Calculated properties

formula & functional & bulk modulus B [GPa] \\
\hline
YAB (YAB) & rVV10, Reuss's bound, as under hydrostatic pressure & 180 \\